1. ZrTiO4 (P2/c): rigid-ion Morse (force field) volume per atom 12.8 A^3/atom